At the DFT (r2SCAN) level, the neutral gallium self-interstitial in indium gallium arsenide (InGa$_2$As$_3$) (P$\bar{4}$m2) (24-atom cell, μ$_i$ = μ$_i$(pure element)) shows a formation energy of 2.9 eV.

At the WC level, a lead atom occupying a gallium lattice site in a sheet of GaIn$_3$Se$_3$S (substitution level 1/4) (remark: doubtful: it includes the strain energy of another functional's geometry) shows a substitution energy of 1.3 eV.

At the DFT-PBEsol level, a (110)-oriented surface of Rh$_4$PtGa$_5$ intermetallic (P4/mmm) (thickness t = 8.3 Å) shows a surface energy of 1.5 J/m2.

According to hybrid DFT (HSE06), calcium magnesium antimonide (CaMgSb$_2$) (Pmmn) (remark: doubtful: the gap is so narrow that the bands may be crossed or inverted) has a theoretical band gap of 0.1 eV.

According to DFT (LDA), a (110)-oriented surface of VMo$_3$ intermetallic (Fm$\bar{3}$m) (thickness t = 4.4 Å) has a work function of 5.0 eV.

At the DFT (r2SCAN) level, Rh$_3$Pt intermetallic (P6$_3$/mmc) shows a theoretical band gap of 0.0 eV.

At the PET-OMat-S+D3(BJ) (machine-learned potential) level, a neutral arsenic vacancy (site 1 of 5) in Ga$_6$InP$_2$As$_5$ (Imm2) (28-atom cell, μ$_i$ = μ$_i$(pure element)) shows a formation energy of 2.1 eV.

At the DFT (LDA) level, a cobalt atom occupying a silicon lattice site (site 3 of 4) in SiGe (R3) (substitution level 1/24) (remark: doubtful: the moment doesn't fit the electron count, so bands are partly filled on this k-mesh) shows a theoretical gap between filled and empty levels of 0.000 eV.

According to DFT (r2SCAN), a (11$\bar{2}$0)-oriented surface of Pt$_4$Cu$_3$Al$_3$ intermetallic (P3m1) (thickness t = 4.2 Å) has a surface energy of 1.5 J/m2.

At the MACE-MPA-0 (machine-learned potential) level, NpTh$_3$O$_4$Se$_4$ (I4mm) shows a formation energy of -2.8 eV/atom.

At the hybrid DFT (HSE06) level, a (0001)-oriented surface of Co$_4$Ni$_3$ intermetallic (P6$_3$/m) (thickness t = 9.9 Å) shows a net magnetic moment of 1.5 μB/atom.

According to r²SCAN+SOC, HfTiZnGa (I-4m2) has a density of states within about 0.2 eV of the Fermi level of 0.733 states/eV per atom and a mean Fermi velocity of 3.405 10⁵ m/s.